DFT results

r2SCAN+rVV10 gives the (102) facet of AgAl2LiSe4 (I-4, No. 82) a γ_surf of 0.65 J/m².
r2SCAN predicts that the (21-30) facet of CN3Ta4 (P-6m2, No. 187) has a γ_surf of 2.97 J/m².
r2SCAN predicts that the (010) surface of K3Ta2As (Cmcm) has a γ_surf of 0.12 J/m².
r2SCAN predicts that the (0001) facet of AlCoFe (P3m1, No. 156) has a γ_surf of 2.33 J/m².
r2SCAN gives the (101) facet of AlAuCd2S4 (I-42m, No. 121) a γ_surf of 0.32 J/m².
r2SCAN predicts that the (20-23) facet of MoSc2Tc3 (P63/mmc, No. 194) has a γ_surf of 2.50 J/m².
PBEsol predicts that the (001) facet of Zn(OH)2·H2O (P1, No. 1) has a γ_surf of 0.34 J/m².
r2SCAN predicts that the (001) facet of B4BaIr2Os2Sr (P-4m2, No. 115) has a γ_surf of 0.79 J/m².
r2SCAN predicts that the (101) facet of BiLiNaTl (P4/nmm, No. 129) has a γ_surf of 0.31 J/m².
r2SCAN predicts that the (01-18) facet of Na2S4ScY (R-3m, No. 166) has a γ_surf of 0.47 J/m².
r2SCAN+rVV10 predicts that the (211) facet of GaPt3Zn2 (Pmmm, No. 47) has a γ_surf of 1.64 J/m².
r2SCAN+rVV10 gives the (100) facet of S8SrTiTl5V (P2, No. 3) a γ_surf of 0.34 J/m².
r2SCAN gives the (010) surface of Ba2SrIr2O9 (Cm) a γ_surf of 0.67 J/m².
r2SCAN gives the (310) facet of Co2Pt (Cmcm, No. 63) a γ_surf of 2.12 J/m².
r2SCAN predicts that the (010) facet of Cs2GaLuO4 (P1, No. 1) has a γ_surf of 0.73 J/m².
r2SCAN predicts that the (111) facet of O31Sn16 (Fmm2, No. 42) has a γ_surf of 1.49 J/m².